DFT results

1. Ti4Ir2Zn3 (space group C2/m, no. 12): r²SCAN (remark: elastically unstable) stiffness matrix element C46 21.5 GPa
2. Ba3Sr3Ca8 (space group C2/m): r²SCAN stiffness matrix element C46 -0.2 GPa
3. MgZnGe2O6 (space group C2/c): r²SCAN stiffness matrix element C11 204 GPa, stiffness matrix element C12 67.6 GPa, stiffness matrix element C13 66.6 GPa, stiffness matrix element C22 176 GPa, stiffness matrix element C23 93.1 GPa, stiffness matrix element C33 255 GPa
4. Sr3Pd7Zn2 (space group R-3m): r²SCAN stiffness matrix element C11 148 GPa, stiffness matrix element C12 68.8 GPa, stiffness matrix element C13 63.5 GPa, stiffness matrix element C33 166 GPa, stiffness matrix element C44 33.9 GPa, stiffness matrix element C14 8.2 GPa